DFT results

| Crystal | Space group | Method | Remark | Energy of mixing from ScHI2 and YHI2 in the R3m structure [meV/atom] |
|---|---|---|---|---|
| Y2ScH3I6 | Cm | r2SCAN | doubtful: it includes the strain energy of another functional's geometry | 6.806 |